With DFT (PBEsol), we obtain for in-plane migration of the B interstitial along the Σ5 (310)[001] symmetric tilt boundary of CsCl-structure RuAl (remark: not checked against measurements) a defect segregation energy with respect to bulk RuAl (negative = bound) of -1.41 eV.